Simulation summary

Within r2SCAN, W (tungsten) (I4/mmm, no. 139) (remark: doubtful: the cell is unstable against strain in DFT) is found to have an elastic constant C11 of 586.7 GPa, an elastic constant C12 of 126.4 GPa, an elastic constant C13 of 216.8 GPa, an elastic constant C33 of 430.7 GPa and an elastic constant C44 of 32.41 GPa.

SrNbSb2 (R-3m) was studied in BLYP (remark: doubtful: it includes the strain energy of another functional's geometry), where its formation energy per atom equals -0.44 eV/atom.

Bi2Ba2S7 (Imma, no. 74) was studied in GAM, where its calculated E_gap equals 0.00 eV.

Al2In4P3Sb2As (R3, no. 146) ((10-10) plane strained biaxially by -2.25%, remaining dimensions unchanged) was studied in GW (G0W0@r2SCAN), where its calculated lowest direct bandgap equals 0.638 eV.